Simulation summary

| compound | case | method | remark | shortest bond length Ru-Ru [Å] | longest bond length Ru-Ru [Å] | bond length Ru-C (to the adsorbate) [Å] | bond length Ru-Ga (to the adsorbate) [Å] |
|---|---|---|---|---|---|---|---|
| clean Ru(0001) | surface Ru atom (bonded to 9 Ru, and to C and Ga of the adsorbate; 0.1 Å above the adsorbate-free surface's top heavy atom; one of 3 alike) beside intact adsorbed GaEt3, 0.99 nm⁻² coverage | r²SCAN+rVV10 | at best metastable, as a reacted form is lower | 2.61 | 2.81 | 2.56 | 2.60 |